DFT results

## non-crystalline In–Ga–Zn oxide with [In]:[Ga]:[Zn] = 1:3:6, Zn atom (bonded to 4 O; 3.69 Å from the defect) at an O vacancy holding two H (charge +2; as one H on metal and a hydroxyl; the missing O was bonded to 1 In, 1 Ga and 2 Zn; nearest metals Ga at 1.9 Å, Zn at 2.0 Å, Zn at 2.2 Å, In at 3.1 Å and Ga at 3.5 Å)
DFT (r2SCAN) results
remark: not checked against measurements; a learned potential made the glass; without the cell's charged background, about 0.2 eV higher per unit of positive charge; with the core hole its sign may differ
initial-state Zn 1s core-level binding energy shift relative to the Zn average in the defect-free film: 0.14 eV
defect-induced initial-state shift in the Zn 1s binding energy of the same atom: 0.10 eV